RPBE//rev-vdW-DF2 predicts that decomposition of SiH$_{4}$* to SiH$_{3}$* + H* on Ni/Si-terminated NiSi(111) preloaded with 1.9 (EtCp)/nm² (A = 1.54 nm²) (remark: the saddle has no imaginary mode on a rigid slab) has a reverse activation energy relative to the separately adsorbed products of 1.55 eV and an E$_{TS}$ relative to the gas-phase reactant of 0.50 eV.